## C6H6Te6 (P21/c)
r²SCAN+D3(BJ) results
mean distance from the Te site to its first shell of neighbours: 2.148 Å

## Cl2HgPb2Te2 (#12)
r2SCAN results
mean distance from the Te site to its first shell of neighbours: 2.693 Å

## C8H18N2Te4 (#12)
r²SCAN+D3(BJ) results
mean distance from the Te site to its first shell of neighbours: 2.046 Å

## Ca2SiTe4 (#11)
HSE06 results
mean distance from the Te site to its first shell of neighbours: 2.497 Å

## InGa2Te4 (Pm)
r²SCAN+D3(BJ) results
mean distance from the Te site to its first shell of neighbours: 2.923 Å

## C8H7NTe2 (#4)
HSE06+D3 results
mean distance from the Te site to its first shell of neighbours: 1.995 Å

## C16H8F2N2Te2 (#14)
rVV10 results
mean distance from the Te site to its first shell of neighbours: 2.123 Å

## Bi3SbTe3 (P21/m)
HSE06 results
mean distance from the Te site to its first shell of neighbours: 3.186 Å

## Cr5NiTe8 (#10)
r2SCAN results
mean distance from the Te site to its first shell of neighbours: 2.775 Å

## Nb2Sn3Te10 (#12)
r²SCAN+D3(BJ) results
mean distance from the Te site to its first shell of neighbours: 2.900 Å

## CuKMgTe2 (#13)
PBEsol results
mean distance from the Te site to its first shell of neighbours: 2.422 Å

## BaSiTe3 (#12)
HSE06 results
mean distance from the Te site to its first shell of neighbours: 2.504 Å